We ran DFT (PBEsol) on a Cl-on-O substitution (Cl(O)) (site 3 of 4) in ordered Mg0.75Zn0.25O (Pmm2, orthorhombic) (site fraction 1/16) and found that its substitution energy is 4.57 eV. We ran DFT (PBE) on Mn3Ni6InGa2 (10-10) (P-3m1, trigonal) (3.6 Å thick layer) and found that its surface energy is 1.70 J/m².